Simulation summary

orthorhombic ordered SnS$_{0.5}$Se$_{0.5}$ (100) (space group Pmn2$_1$, no. 31), 8.2 Å film
functional: HSE06@PBE
electron affinity (EA): 3.91 eV

Mg2CdZn2Te5 (space group Imm2), (010) surface, 8.9 Å film
functional: LDA
electron affinity (EA): 3.68 eV

Pb3Se2Te (space group I4/mmm), (110) surface, 12.5 Å film
functional: PBE
electron affinity (EA): 3.62 eV

In₃TeSeS (space group Cm), freestanding sheet, layer number N = 1
functional: LDA
remark: doubtful
electron affinity (EA): 4.51 eV

tungsten disulfide, neutral S$_\text{W}$ in a sheet, 36-atom cell
functional: LDA
electron affinity (EA): 5.10 eV

rhombohedral CdSeTeZn (11-20) (space group R3m, no. 160), 10.9 Å film
functional: revPBE+D3
electron affinity (EA): 3.74 eV

WMoS2Te2, sheet
functional: PBE
remark: doubtful
electron affinity (EA): 4.66 eV

zinc blende indium antimonide (110), 13.8 Å film
functional: revPBE
electron affinity (EA): 3.61 eV
observed: electron affinity = 4.59 eV (single crystal, (110) face, photoelectric threshold minus gap)

trigonal aluminum gallium nitride Al$_5$GaN$_6$ (10-10) (space group P31m, no. 157), 9.4 Å film
functional: HSE06@PBE
electron affinity (EA): 2.66 eV

ZrPtS2Se2 (space group Pm), sheet, 4 layers
functional: r2SCAN+D3(BJ)
remark: doubtful
electron affinity (EA): 4.96 eV

Sn3S2Se4 (space group Cm), sheet, 2 layers
functional: LDA
remark: doubtful
electron affinity (EA): 5.29 eV

β-silicon carbide (110), 9.3 Å film, hydrogen-capped
functional: PBEsol
electron affinity (EA): 3.18 eV